With r²SCAN, we obtain for B2 TiRu [Pm-3m, #221] an elastic shear modulus of 118 GPa and a Young's modulus (Y) of 303 GPa. With r²SCAN, we obtain for CuFeSe2 [P-42m, #111] a magnetization M of 0.00 μB/atom. With r2SCAN+rVV10, we obtain for InSb3O6 [P21/c] a bulk modulus K of 45 GPa. With r²SCAN, we obtain for GaAl2F7 (100) [Pmc21, #26] a specific surface energy of 0.43 J/m2. With r²SCAN, we obtain for Nb5Co4CuAl2Ge3 [I-4m2] a bulk modulus K of 177 GPa. Calculations on CsZn2SnP3 [Ama2, #40] (temperature: 300) with Boltzmann equation in PET-MAD, on a structure that the potential relaxed and DFT didn't yield an off-diagonal share of the lattice thermal conductivity at 300 K in an MLIP-based BTE calculation of 2.40 %, a relative weight of the four-phonon channel in the scattering of phonons that carry heat, from MLIP-based Boltzmann transport at 300 K of 22.3 %, a cutoff MFP giving half of the total lattice thermal conductivity at 300 K by the BTE with a machine-learned force field of 117.9 nm, an aa component of the lattice thermal conductivity tensor at 300 K (phonon Boltzmann equation, ML interatomic potential) of 5.93 W m-1 K-1, a MLIP-based phonon thermal conductivity in the b direction at 300 K from Boltzmann transport theory of 5.82 W m-1 K-1 and a c-axis phonon thermal conductivity κph at T = 300 K (Boltzmann transport equation, MLFF) of 5.59 W m-1 K-1. With r²SCAN, we obtain for AgIn2 [Fm-3m] a ΔHf of -0.07 eV/atom. With HSE06, we obtain for GeAs [Pnnm, #58] a ΔHf of -0.04 eV/atom. Calculations on the (11-23) surface of Tl2TiSi3O9 [P63/m] with r²SCAN (remark: perhaps lowered by a distortion) yield a specific surface energy of 1.02 J/m2. Calculations on Ni4CuBe8 [R-3m, #166] with r²SCAN yield a ΔHf of -0.30 eV/atom. With Boltzmann equation in the hybrid HSE06, we obtain for Cs3VO4 [Pnma, #62] (temperature: 300) a HSE06 average phonon linewidth-to-frequency ratio at 300 K of 24.8 %. Calculations on Y4Ni3Zn [Pmm2, #25] with r²SCAN yield a magnetization M of 0.00 μB/atom. With r2SCAN+U, we obtain for Cs4AgNi2AuO8 [Cm] an elastic shear modulus of 12 GPa and a Young's modulus (Y) of 33 GPa. Calculations on K3VO4 (110) [P213, #198] with r2SCAN+U yield an ionization potential (IP) of 5.34 eV. With r²SCAN, we obtain for LiCu2VSe4 [P-42m] a crystallographic density Dx of 4.65 g/cc and a cohesive energy Ec of 3.72 eV/atom. With r2SCAN+rVV10, we obtain for In3As2Te [P-3m1] a magnetization M of 0.00 μB/atom.